Within MACE-MPA-0+D3(BJ) (machine-learned potential), La2YScO6 in P3m1, trigonal is found to have a lowest q = 0 optical phonon frequency ν_opt (minus sign if imaginary) of 45.76 cm^-1.

Within SevenNet-0 (machine-learned potential), Al3Cu5 in P2/m is found to have a lowest q = 0 optical phonon frequency ν_opt (minus sign if imaginary) of 85.15 cm^-1.